CuBe2AlSe4 (I-4) was studied in hybrid DFT (HSE06), where its computed direct gap E_g^dir equals 3.01 eV.
Within DFT (PBE), Li2BaSi2 (I4/mmm) is found to have a mass density of 3.10 g/cm^3, an energy relative to the most stable decomposition products of 70 meV per atom, a cohesive energy per atom of 3.15 eV atom⁻¹ and a D(E_F) of 0.53 per eV per atom.